{"formula": "baddeleyite (zirconium(IV) oxide)", "case": "pair made of aluminum incorporated on the zirconium sublattice and hydrogen in an interstitial position (Al_Zr–H_i), charge -2, atom: Zr with 1 H at 1.96 Å and 7 O at 2.10 to 2.34 Å, 2.0 Å from the defect", "xc": "HSE06 ΔSCF on r²SCAN geometries", "remark": "such values missed their lab check, which had only other elements", "Zr 3d core-level shift relative to the perfect crystal [eV]": -0.79}